Task: estimate the r2SCAN result for Zr4Pt2NiPd [Pm].
Answer: shortest Pt nearest-neighbour distance 2.744 Å and longest Pt–neighbour distance in the first coordination sphere 2.929 Å

Task: estimate the r2SCAN result for monoclinic CuPt2Co3 [C2/m, monoclinic].
Answer: shortest Pt nearest-neighbour distance 2.578 Å and longest Pt–neighbour distance in the first coordination sphere 2.802 Å

Q: What does r2SCAN give for monoclinic Ga4AuAgPt2 [Pm, monoclinic]?
A: The shortest Pt nearest-neighbour distance is 2.484 Å and the longest Pt–neighbour distance in the first coordination sphere is 2.595 Å.